Simulation summary

formula; system; method; remark; result
amorphous Ta2O5; reaction Ta-O + H2S → Ta-SH + H-O of one molecule with one Ta-O bond, at one 2.02 Å bond picked as typical, with the attacked Ta bonded to 6 O, and the leaving O to 2 Ta at an angle of 167° to the bond, at the transition state; r2SCAN+rVV10; "a learned potential made the glass; the attacked bond doesn't fully break"; "net Bader charge of the tantalum atom under attack 2.89 e; net atomic charge of the leaving O from Bader analysis -1.20 e; Bader charge of the sulfur from the molecule -0.36 e; partial charge (Bader) on the transferred H 0.50 e"
amorphous phase of Ta3N5; reaction Ta-N + NH3 → Ta-NH2 + H-N of one molecule with one Ta-N bond, one representative 2.04 Å bond, the attacked tantalum having 6 N neighbours and the leaving N having 4 Ta neighbours at 99°, 112° and 127° from the bond, before exposure to the molecule; r2SCAN+rVV10; a learned potential made the glass; "net Bader charge of the tantalum atom under attack 2.51 e; net atomic charge of the leaving N from Bader analysis -1.64 e"